formula	symmetry	case	method	remark	effective mass of electrons [m_e]
Cd2Zn6S5Se3	P3m1	+1% biaxial strain parallel to (11-20)	PBEsol	-	0.12
MoSeTe	P-6m2	-	rVV10	-	0.73
GeBi2Sb2Te7	P3m1	biaxially strained by -2.4% in the (0001) plane, cell otherwise fixed	optB88-vdW	-	0.13
InSbSe3	R3m	+0.75% biaxial strain parallel to (0001)	mBJ	-	0.22
ordered Ga0.5Al0.5P	P3m1	-	r²SCAN	-	0.36
YTaBr7F	P1	-	optB88-vdW	doubtful	2.66
PbAl2ZrO6	R32	-	PBEsol	-	1.34
ScGa2AlO6	R3	-	PBEsol	-	0.37
Mo3WS8	P-6m2	-	r²SCAN+rVV10	-	0.58
CsCuF2	R-3m	-	PW91	-	0.52
ZrSi7C8	P3m1	-	GFN1-xTB (tight binding)	-	4.36
InAl2As2Sb	Imm2	-1% [001] uniaxial strain	PBEsol	-	0.06